The (10-10) surface of AuCuSn2 (P-3m1) (7.3 Å film) was studied in PET-OMAD-S (machine-learned potential), where its γ_surf equals 0.75 J m⁻².
The (11-20) surface of WC-type NbN (P-6m2) (7.4 Å film) was studied in DFT (PBEsol), where its γ_surf equals 3.21 J m⁻².
Within PET-OMat-S (machine-learned potential), a neutral aluminum-on-zirconium antisite defect (site 1 of 3) in Zr5Al2C3 (#166) (30-atom supercell, elemental reference states) is found to have a formation energy E_f of 3.70 eV.
Neutral interstitial copper in grattarolaite (Fe3PO7) (33-atom host supercell) was studied in PBE+U (remark: not the ground state), where its theoretical widest DOS gap near the Fermi level EF equals 1.065 eV and its theoretical ε(lowest unoccupied) − ε(highest occupied) equals 0.035 eV.
The (0001) surface of corundum-type In2O3 (R-3c) (4.8 Å film) was studied in DFT (PBEsol), where its E_vac − E_VBM equals 5.65 eV. Experiment gives In2O3 (Ia-3) an ionisation energy of 8.15 eV.
InAlSTe (C2) was studied in DFT (PBE) (remark: doubtful), where its orientationally averaged electronic relative permittivity εr,∞ equals 11.11 and its direction-averaged n(0) equals 3.333.
Within DFT (PBE), the (001) surface of rock-salt RbF (Fm-3m) (14.4 Å film) is found to have a theoretical band gap of 4.87 eV. Measurements on bulk RbF (rocksalt, Fm-3m) find a band gap of 10.5 eV (80 K, direct, Γ15(3/2)-Γ1 interband threshold, optical absorption).
The (001) surface of InNbO4 (P2/c) (10.4 Å film) was studied in SevenNet-l3i5+D3(BJ) (machine-learned potential), where its γ_surf equals 1.39 J m⁻².